Computed values

SiO$_2$/Si(001) interface, Si atom (bonded to 1 P at 2.29 Å and 3 Si at 2.33 to 2.36 Å; bonded to the added P; 2.5 Å into the Si from the interface) at a Si dangling bond (backed by two Si and one O) with P in place of the Si (charge 0; 1.1 Å into the Si from the interface) in a stack
functional: r2SCAN ΔSCF on HSE06 geometries
remark: atoms' shifts narrowly missed their lab check; one small model of the interface; the frozen core made Si's shifts 12% too large in test molecules
Si 2p binding energy shift with respect to the same atom without the defect: 0.27 eV

orthorhombic Hf$_{0.5}$Zr$_{0.5}$O$_2$(100)/amorphous SiO$_2$ stack, Si atom (bonded to 4 O at 1.60 to 1.65 Å; 3.0 Å from the defect's centre; 1.0 Å into the amorphous SiO2 from the interface) at an O vacancy with 2 La in place of Hf and Zr beside it (charge 0; 0.8 Å into the orthorhombic Hf0.5Zr0.5O2 from the interface) in a stack
functional: r2SCAN ΔSCF on HSE06 geometries
remark: atoms' shifts narrowly missed their lab check; one small model of the interface; the alloy is an ordered stand-in; includes a wider rearrangement of the stack; atoms move off their sites; the frozen core made Si's shifts 12% too large in test molecules
ΔBE(Si 2p) vs. the interior mean of defect-free amorphous SiO$_2$: 0.43 eV